Mg4Ga5Sn (P4/mmm, #123) by r2SCAN => width of hyperbolic range 0.00 eV, mean interband ε2 from 800 to 2500 nm 62
ordered Mg0.75Zn0.25 (Cmcm, #63) by r2SCAN => interband ε2 (3 eV) 4.2, interband ε2 (5 eV) 0.86
La12YMg3 (P4/mmm, #123) by r2SCAN => formation energy 0.0 eV per atom
Pd15CuZn4 (P4/mmm, #123) by r2SCAN => mean Bader basin volume (Pd) 15.5 Å³, mean Bader basin volume (Cu) 11.2 Å³, mean Bader basin volume (Zn) 11.1 Å³
ZrCu9In2 (R-3m, #166) by r2SCAN => colour CIELAB (L*) 85, colour CIELAB (a*) -2, colour CIELAB (b*) 6, colour CIELAB (C*) 6
Cs2S2O8 (P2_1/c, #14) by r2SCAN => bulk over shear modulus 2.13, longitudinal sound speed 2.85 km/s, transverse sound speed 1.53 km/s, mean sound speed 1.71 km/s, Debye temperature 193 K, minimum lattice thermal conductivity 0.47 W/(m K)
RhGeSb (P2_1/c, #14) by r2SCAN => volume 20 Å³ per atom
Na2Zn(SeO4)2·2H2O (P-1, #2) by r2SCAN => bulk over shear modulus 1.99, longitudinal sound speed 4.81 km/s, transverse sound speed 2.63 km/s, mean sound speed 2.94 km/s, Debye temperature 396 K, minimum lattice thermal conductivity 1.2 W/(m K)
Co3Ir (Pmmn) by r2SCAN => electrons per atom (filled shells, Co 3d) 7.7, band centre from the Fermi level (filled shells, Co 3d) -2.65 eV, electrons per atom (filled shells, Ir 5d) 8.1, band centre from the Fermi level (filled shells, Ir 5d) -3.38 eV
ordered LiZrPtGa0.5Al0.5 (P-4m2, #115) by r2SCAN => electrons per atom (filled shells, Zr 4d) 3.2, band centre from the valence band top (filled shells, Zr 4d) -1.94 eV, electrons per atom (filled shells, Pt 5d) 8.8, band centre from the valence band top (filled shells, Pt 5d) -3.65 eV, electrons per atom (filled shells, Ga 4s) 1.2, band centre from the valence band top (filled shells, Ga 4s) -6.42 eV
Sc3Ni2In (P4/mmm, #123) by r2SCAN => interband ε2 (3 eV) 14, interband ε2 (5 eV) 9.9
Cs3Pb2Br9 (P-3m1) by HSE06 => theoretical band gap 0.0 eV